Calculated properties

crystal  space group  functional  result
hexagonal Sc4GaN2S  P-6m2  DFT (r2SCAN)  free-carrier plasma frequency 3.43 eV; root-mean-square Fermi velocity 4.16 ×10⁵ m/s; ρ·λ 17.8 ×10⁻¹⁶ Ω m²; lowest free-carrier plasma energy 1.10 eV; maximum plasma frequency 4.12 eV; ρ × λ (best axis) 12.3 ×10⁻¹⁶ Ω m²
monoclinic Fe2Rh3Pt4  C2/m  DFT (r2SCAN)  free-carrier plasma frequency 2.36 eV; root-mean-square Fermi velocity 1.81 ×10⁵ m/s; ρ·λ 18.0 ×10⁻¹⁶ Ω m²; lowest free-carrier plasma energy 2.29 eV; maximum plasma frequency 2.50 eV; ρ × λ (best axis) 16.5 ×10⁻¹⁶ Ω m²
orthorhombic Fe2NiIr  Cmmm  DFT (r2SCAN)  free-carrier plasma frequency 3.67 eV; root-mean-square Fermi velocity 3.20 ×10⁵ m/s; ρ·λ 12.8 ×10⁻¹⁶ Ω m²; lowest free-carrier plasma energy 2.77 eV; maximum plasma frequency 4.15 eV; ρ × λ (best axis) 10.3 ×10⁻¹⁶ Ω m²
orthorhombic ScAlGe  Cmcm  DFT (r2SCAN)  free-carrier plasma frequency 3.99 eV; root-mean-square Fermi velocity 5.85 ×10⁵ m/s; ρ·λ 20.0 ×10⁻¹⁶ Ω m²; lowest free-carrier plasma energy 3.42 eV; maximum plasma frequency 4.46 eV; ρ × λ (best axis) 14.8 ×10⁻¹⁶ Ω m²
monoclinic Au6GaGe2  C2/m  DFT (r2SCAN)  free-carrier plasma frequency 5.82 eV; root-mean-square Fermi velocity 8.49 ×10⁵ m/s; ρ·λ 12.8 ×10⁻¹⁶ Ω m²; lowest free-carrier plasma energy 4.98 eV; maximum plasma frequency 6.23 eV; ρ × λ (best axis) 11.1 ×10⁻¹⁶ Ω m²
orthorhombic YNi5Sn2  Immm  DFT (r2SCAN)  free-carrier plasma frequency 3.63 eV; root-mean-square Fermi velocity 3.08 ×10⁵ m/s; ρ·λ 13.0 ×10⁻¹⁶ Ω m²; lowest free-carrier plasma energy 3.53 eV; maximum plasma frequency 3.72 eV; ρ × λ (best axis) 11.8 ×10⁻¹⁶ Ω m²
orthorhombic Sc2RhPtAl4  Amm2  DFT (r2SCAN)  free-carrier plasma frequency 4.14 eV; root-mean-square Fermi velocity 4.53 ×10⁵ m/s; ρ·λ 14.0 ×10⁻¹⁶ Ω m²; lowest free-carrier plasma energy 3.54 eV; maximum plasma frequency 4.66 eV; ρ × λ (best axis) 11.9 ×10⁻¹⁶ Ω m²
monoclinic La8InGa2  C2/m  DFT (r2SCAN)  free-carrier plasma frequency 2.20 eV; root-mean-square Fermi velocity 2.74 ×10⁵ m/s; ρ·λ 30.0 ×10⁻¹⁶ Ω m²; lowest free-carrier plasma energy 1.83 eV; maximum plasma frequency 2.55 eV; ρ × λ (best axis) 23.1 ×10⁻¹⁶ Ω m²
hexagonal Zr3Fe2In3  P-62m  DFT (r2SCAN)  free-carrier plasma frequency 3.03 eV; root-mean-square Fermi velocity 4.31 ×10⁵ m/s; ρ·λ 24.3 ×10⁻¹⁶ Ω m²; lowest free-carrier plasma energy 2.19 eV; maximum plasma frequency 4.23 eV; ρ × λ (best axis) 13.1 ×10⁻¹⁶ Ω m²
tetragonal HfCu4Zn8  I4/mmm  DFT (r2SCAN)  free-carrier plasma frequency 4.68 eV; root-mean-square Fermi velocity 5.86 ×10⁵ m/s; ρ·λ 14.1 ×10⁻¹⁶ Ω m²; lowest free-carrier plasma energy 4.46 eV; maximum plasma frequency 5.07 eV; ρ × λ (best axis) 12.6 ×10⁻¹⁶ Ω m²
Zr2Co  C2/m  DFT (r2SCAN)  free-carrier plasma frequency 3.36 eV; root-mean-square Fermi velocity 3.16 ×10⁵ m/s; ρ·λ 14.4 ×10⁻¹⁶ Ω m²; lowest free-carrier plasma energy 2.57 eV; maximum plasma frequency 4.40 eV; ρ × λ (best axis) 8.82 ×10⁻¹⁶ Ω m²
tetragonal Pd2ZnBi  P4/mmm  DFT (r2SCAN)  free-carrier plasma frequency 5.94 eV; root-mean-square Fermi velocity 8.22 ×10⁵ m/s; ρ·λ 12.3 ×10⁻¹⁶ Ω m²; lowest free-carrier plasma energy 5.07 eV; maximum plasma frequency 6.33 eV; ρ × λ (best axis) 11.0 ×10⁻¹⁶ Ω m²
hexagonal CaGa2  P63/mmc  DFT (r2SCAN)  free-carrier plasma frequency 1.94 eV; root-mean-square Fermi velocity 5.83 ×10⁵ m/s; ρ·λ 81.3 ×10⁻¹⁶ Ω m²; lowest free-carrier plasma energy 1.47 eV; maximum plasma frequency 2.13 eV; ρ × λ (best axis) 68.3 ×10⁻¹⁶ Ω m²
rhombohedral GdHfN2  R-3m  DFT (r2SCAN)  free-carrier plasma frequency 5.18 eV; root-mean-square Fermi velocity 7.50 ×10⁵ m/s; ρ·λ 14.6 ×10⁻¹⁶ Ω m²; lowest free-carrier plasma energy 4.96 eV; maximum plasma frequency 5.58 eV; ρ × λ (best axis) 12.9 ×10⁻¹⁶ Ω m²
cubic EuZn  Pm-3m  DFT (r2SCAN)  free-carrier plasma frequency 3.87 eV; root-mean-square Fermi velocity 4.59 ×10⁵ m/s; ρ·λ 16.0 ×10⁻¹⁶ Ω m²
Ca3Au9Ga2  Pnnm  DFT (r2SCAN)  free-carrier plasma frequency 4.13 eV; root-mean-square Fermi velocity 6.47 ×10⁵ m/s; ρ·λ 19.8 ×10⁻¹⁶ Ω m²; lowest free-carrier plasma energy 3.56 eV; maximum plasma frequency 4.69 eV; ρ × λ (best axis) 15.6 ×10⁻¹⁶ Ω m²
rhombohedral Sc2PtAl3  R-3m  DFT (r2SCAN)  free-carrier plasma frequency 4.32 eV; root-mean-square Fermi velocity 4.42 ×10⁵ m/s; ρ·λ 12.3 ×10⁻¹⁶ Ω m²; lowest free-carrier plasma energy 4.10 eV; maximum plasma frequency 4.73 eV; ρ × λ (best axis) 9.89 ×10⁻¹⁶ Ω m²
monoclinic BaSr2BiO6  P21/c  DFT (r2SCAN)  free-carrier plasma frequency 0.62 eV; root-mean-square Fermi velocity 1.04 ×10⁵ m/s; ρ·λ 149 ×10⁻¹⁶ Ω m²; lowest free-carrier plasma energy 0.53 eV; maximum plasma frequency 0.67 eV; ρ × λ (best axis) 125 ×10⁻¹⁶ Ω m²
orthorhombic Ba4Ga3Sn  Pmm2  DFT (r2SCAN)  free-carrier plasma frequency 1.88 eV; root-mean-square Fermi velocity 2.93 ×10⁵ m/s; ρ·λ 45.0 ×10⁻¹⁶ Ω m²; lowest free-carrier plasma energy 0.76 eV; maximum plasma frequency 2.39 eV; ρ × λ (best axis) 28.5 ×10⁻¹⁶ Ω m²
tetragonal NbPd9In2  P4/mmm  DFT (r2SCAN)  free-carrier plasma frequency 3.00 eV; root-mean-square Fermi velocity 4.83 ×10⁵ m/s; ρ·λ 28.6 ×10⁻¹⁶ Ω m²; lowest free-carrier plasma energy 2.15 eV; maximum plasma frequency 3.35 eV; ρ × λ (best axis) 23.5 ×10⁻¹⁶ Ω m²
triclinic Ag2PSe5  P1  r2SCAN+rVV10  free-carrier plasma frequency 2.21 eV; root-mean-square Fermi velocity 3.79 ×10⁵ m/s; ρ·λ 39.3 ×10⁻¹⁶ Ω m²; lowest free-carrier plasma energy 1.24 eV; maximum plasma frequency 2.99 eV; ρ × λ (best axis) 21.5 ×10⁻¹⁶ Ω m²
orthorhombic Y4NiPd3  Pmm2  DFT (r2SCAN)  free-carrier plasma frequency 4.22 eV; root-mean-square Fermi velocity 4.83 ×10⁵ m/s; ρ·λ 14.3 ×10⁻¹⁶ Ω m²; lowest free-carrier plasma energy 2.92 eV; maximum plasma frequency 5.04 eV; ρ × λ (best axis) 10.2 ×10⁻¹⁶ Ω m²
Ir2SnSi2  I4/mmm  DFT (r2SCAN)  free-carrier plasma frequency 5.81 eV; root-mean-square Fermi velocity 7.81 ×10⁵ m/s; ρ·λ 12.0 ×10⁻¹⁶ Ω m²; lowest free-carrier plasma energy 3.91 eV; maximum plasma frequency 6.55 eV; ρ × λ (best axis) 9.56 ×10⁻¹⁶ Ω m²
tetragonal Sr2Ni4GeP3  P4mm  DFT (r2SCAN)  free-carrier plasma frequency 4.51 eV; root-mean-square Fermi velocity 4.75 ×10⁵ m/s; ρ·λ 11.8 ×10⁻¹⁶ Ω m²; lowest free-carrier plasma energy 3.24 eV; maximum plasma frequency 5.02 eV; ρ × λ (best axis) 9.30 ×10⁻¹⁶ Ω m²
rhombohedral Ba2AgGa  R3m  r2SCAN+rVV10  free-carrier plasma frequency 2.33 eV; root-mean-square Fermi velocity 4.13 ×10⁵ m/s; ρ·λ 40.6 ×10⁻¹⁶ Ω m²; lowest free-carrier plasma energy 2.05 eV; maximum plasma frequency 2.46 eV; ρ × λ (best axis) 37.8 ×10⁻¹⁶ Ω m²
tetragonal MgCu8  I4/mmm  DFT (r2SCAN)  free-carrier plasma frequency 7.82 eV; root-mean-square Fermi velocity 9.88 ×10⁵ m/s; ρ·λ 8.24 ×10⁻¹⁶ Ω m²; lowest free-carrier plasma energy 7.59 eV; maximum plasma frequency 8.28 eV; ρ × λ (best axis) 7.54 ×10⁻¹⁶ Ω m²
Hf2GaAl  P21/m  DFT (r2SCAN)  free-carrier plasma frequency 4.80 eV; root-mean-square Fermi velocity 5.66 ×10⁵ m/s; ρ·λ 12.7 ×10⁻¹⁶ Ω m²; lowest free-carrier plasma energy 3.67 eV; maximum plasma frequency 6.25 eV; ρ × λ (best axis) 7.82 ×10⁻¹⁶ Ω m²
tetragonal Zr5SnGe2  I4/mcm  DFT (r2SCAN)  free-carrier plasma frequency 2.29 eV; root-mean-square Fermi velocity 2.15 ×10⁵ m/s; ρ·λ 21.8 ×10⁻¹⁶ Ω m²; lowest free-carrier plasma energy 1.90 eV; maximum plasma frequency 2.47 eV; ρ × λ (best axis) 19.7 ×10⁻¹⁶ Ω m²
monoclinic Na3Ce2MnS6  C2/m  DFT (r2SCAN)  free-carrier plasma frequency 0.17 eV; root-mean-square Fermi velocity 0.15 ×10⁵ m/s; ρ·λ 251 ×10⁻¹⁶ Ω m²; lowest free-carrier plasma energy 0.05 eV; maximum plasma frequency 0.21 eV; ρ × λ (best axis) 170 ×10⁻¹⁶ Ω m²
orthorhombic Ag2NiF5  Pbam  r2SCAN+U  free-carrier plasma frequency 0.83 eV; root-mean-square Fermi velocity 1.46 ×10⁵ m/s; ρ·λ 113 ×10⁻¹⁶ Ω m²; lowest free-carrier plasma energy 0.41 eV; maximum plasma frequency 1.10 eV; ρ × λ (best axis) 67.2 ×10⁻¹⁶ Ω m²
Ti2NbBi  P4/mmm  DFT (r2SCAN)  free-carrier plasma frequency 3.87 eV; root-mean-square Fermi velocity 3.83 ×10⁵ m/s; ρ·λ 13.7 ×10⁻¹⁶ Ω m²; lowest free-carrier plasma energy 3.44 eV; maximum plasma frequency 4.60 eV; ρ × λ (best axis) 9.75 ×10⁻¹⁶ Ω m²
tetragonal Ni9Ge2S2  I-4m2  DFT (r2SCAN)  free-carrier plasma frequency 2.70 eV; root-mean-square Fermi velocity 2.44 ×10⁵ m/s; ρ·λ 17.7 ×10⁻¹⁶ Ω m²; lowest free-carrier plasma energy 1.44 eV; maximum plasma frequency 3.15 eV; ρ × λ (best axis) 13.3 ×10⁻¹⁶ Ω m²